| formula | symmetry | theory | bulk modulus [GPa] |
|---|---|---|---|
| Be4CdPo4Te | I-4 | r2SCAN meta-GGA | 48 |